Simulation summary

tetragonal Pd₄Au₄Bi in I4/mmm by DFT (r2SCAN) -> magnitude of e²qQ/h at the Au site 118 MHz, Au NQR frequency ν_NQR (highest line) 59.2 MHz
Y6Ni2S in P21/c by DFT (r2SCAN) -> magnitude of e²qQ/h at the S site 1.82 MHz, S NQR frequency ν_NQR (highest line) 0.913 MHz
MgAu2Zn in P4/mmm by DFT (r2SCAN) -> magnitude of e²qQ/h at the Au site 69.3 MHz, Au NQR frequency ν_NQR (highest line) 38.5 MHz
monoclinic Cu₂HgSiTe₂S₂ in C2 by DFT (r2SCAN) -> magnitude of e²qQ/h at the Hg site 123 MHz, Hg NQR frequency ν_NQR (highest line) 64.0 MHz
Ba2Au2HgH6 in C2/m by DFT (r2SCAN) -> magnitude of e²qQ/h at the Au site 942 MHz, Au NQR frequency ν_NQR (highest line) 512 MHz, V_zz at the Hg nucleus -6.09 ×10²¹ V/m², EFG asymmetry parameter η at the Hg site 0.46, magnitude of e²qQ/h at the Hg site 57.0 MHz, Hg NQR frequency ν_NQR (highest line) 29.5 MHz
tetragonal Cs₄HgCl₆ in P4/mnc by r2SCAN+rVV10 -> magnitude of e²qQ/h at the Hg site 395 MHz, Hg NQR frequency ν_NQR (highest line) 197 MHz
Rb6HgBr8 in R-3 by r2SCAN+rVV10 -> magnitude of e²qQ/h at the Hg site 1.03 MHz, Hg NQR frequency ν_NQR (highest line) 0.515 MHz
monoclinic Cs₂HgSnI₄ in C2/m by r2SCAN+rVV10 -> magnitude of e²qQ/h at the Hg site 92.1 MHz, Hg NQR frequency ν_NQR (highest line) 51.8 MHz